{"formula": "Ga2PAs", "sg": "P3m1", "xc": "MACE-MPA-0 (machine-learned potential)", "remark": "without LO-TO splitting", "highest zone-center phonon frequency [cm⁻¹]": 355}
{"formula": "IrAg2CuAl4", "sg": "P3m1", "case": "+0.5% biaxial strain in the (0001) plane", "xc": "DFT (r2SCAN)", "density of states within about 0.2 eV of the Fermi level [states/eV per atom]": 0.219, "energy relative to the unstrained cell [meV/atom]": 0.494, "mean in-plane stress, positive in tension [GPa]": 1.157}